Calculations on forsterite (dimagnesium silicate) (under uniaxial strain of -0.8% in the [100] direction) with PBEsol yield an electron effective mass m* of 0.41 m_e. With r2SCAN, we obtain for ZnCdMgO3 (P3m1) an electron effective mass m* of 0.23 m_e. With PBEsol, we obtain for silicon(IV) oxide (P213) (under uniaxial strain of +2.4% in the [110] direction) an electron effective mass m* of 0.56 m_e. Experiment gives SiO2 (amorphous) an electron mass of 0.5 m_e (film, tunnelling effective mass, thermally grown thin oxide, Fowler-Nordheim tunnelling). With PBE+D3(BJ), we obtain for SbAsF6 (Pm) (sheared by +5.4% between the [100] and [010] axes) an electron effective mass m* of 1.61 m_e. With r2SCAN+D3(BJ), we obtain for ordered WS1.2Se0.8 (Cm) (-2.4% biaxial (001) strain at constant perpendicular cell length) (remark: doubtful) an electron effective mass m* of 0.50 m_e. With TPSS, we obtain for Zn2Sn2GeO8 (C2/m) an electron effective mass m* of 0.21 m_e. Calculations on Al4GaInN6 (P3m1) with revPBE+D3(BJ) yield an electron effective mass m* of 0.34 m_e. With PBE, we obtain for lead(II) zirconate (I4/m) (lattice fixed to that of PbTiO3) an electron effective mass m* of 0.34 m_e. With PBE, we obtain for K3As5O9 (P31m) an electron effective mass m* of 0.67 m_e. With PBE, we obtain for Li8Se3O (Pm-3m) an electron effective mass m* of 0.42 m_e. With PBEsol, we obtain for Mo2K3O7Br (P63/mmc) (remark: doubtful) an electron effective mass m* of 3.37 m_e. Calculations on ScBN2 (R3) with LDA yield an electron effective mass m* of 0.40 m_e. Calculations on GeTi2O6 (C222) with PBE (remark: doubtful) yield an electron effective mass m* of 1.58 m_e. With PBEsol, we obtain for HfCs2S3 (P21/m) (under uniaxial strain of -2.25% in the [001] direction) an electron effective mass m* of 0.71 m_e. With PBEsol, we obtain for CuNa2F4 (P21/c) (remark: doubtful) an electron effective mass m* of 4.28 m_e. Calculations on beta-trigermanium tetranitride with PW91 yield an electron effective mass m* of 0.25 m_e. With PBEsol+D3(BJ), we obtain for Ga3In9Se6TeS5 (P31m) (-2% (0001) biaxial strain) an electron effective mass m* of 0.12 m_e. Calculations on ordered Sn0.25Si0.75O2 (P2/m) (under uniaxial strain of -0.75% in the [001] direction) with vdW-DF yield an electron effective mass m* of 0.47 m_e. With r2SCAN, we obtain for Zn3S2Se (Cm) (under uniaxial strain of -0.8% in the [100] direction) an electron effective mass m* of 0.18 m_e. With LDA, we obtain for Mo2SSe3 (P-3m1) (-1.5% biaxial strain in the (0001) plane) an electron effective mass m* of 0.51 m_e. Calculations on ordered Ge1.5Sn1.5N4 (R-3m) (+2% (11-20) biaxial strain) with PBEsol (remark: doubtful: the gap is so narrow that the bands may be inverted) yield an electron effective mass m* of 0.11 m_e. With PBE+D2, we obtain for ordered TiNCl0.5Br0.5 (Pmm2) (remark: doubtful) an electron effective mass m* of 0.33 m_e. Calculations on Al7As4Sb3 (R3m) with PBE yield an electron effective mass m* of 0.09 m_e. Calculations on GaAl5As4Sb2 (P1) (+1% (100) biaxial strain) with LDA yield an electron effective mass m* of 0.07 m_e.